Calculated properties

formula & functional & remark & dissociation energy at 0 K [eV] \\
\hline
gas-phase dissociation SnMe3(OAc) → SnMe3 + OAc & ωB97M-V//ωB97X-D3(BJ) & not checked against measurements & 4.22 \\
the gas-phase dissociation TeMe(SH) → Te(SH) + CH3 & PBE0-D3(BJ)//ωB97X-D3(BJ) & not checked against measurements & 2.15 \\